## trigonal Ni2LaMgSi2 (P-3m1, trigonal), (11-20) slab, 8.2 Å thick layer
WC results
remark: doubtful: it includes the strain energy of another functional's geometry
surface energy σ: 1.58 J/m²